DFT results

## monoclinic Rb2O (No. 14)
r²SCAN+rVV10 results
D_calc: 4.16 g/cm3
atomisation energy per atom: 2.60 eV per atom
experimental value: Rb2O (Fm-3m): cohesive energy 2.56 eV per atom (atomization enthalpy at 298 K, from measured heats, thermochemical cycle); Rb2O (cubic, Fm-3m): density 4 g/cm³ (298 K)